Calculated properties

Crystal, System, Theory, Remark, Result
amorphous hydrogenated silicon carbide (a-SiC:H) containing 42 at.% hydrogen (Si40C44H60 model), "reaction Si-C + H2S → Si-SH + H-C of one molecule with one Si-C bond, at one 1.88 Å bond picked as typical, with the attacked Si bonded to 4 C, and the leaving C to 2 H and 2 Si at angles of 107°, 108° and 111° to the bond", PBE0-D3(BJ) on r2SCAN+rVV10 geometries, the same calculation in r2SCAN+rVV10 missed its lab check on reaction energies; the glass is a bond-switching model, reaction energy relative to the gas-phase molecule and the pristine glass (negative = exothermic) 1.45 eV
the reaction Ir(hfac)(CO)2* + H* → Ir(CO)2* + Hhfac* on Ir(100), "Hhfac: hexafluoroacetylacetone (enol), hfac: hexafluoroacetylacetonate", r2SCAN+rVV10//rev-vdW-DF2, this method puts whole depositions too far uphill, ΔE of reaction with adsorbates at infinite separation -0.59 eV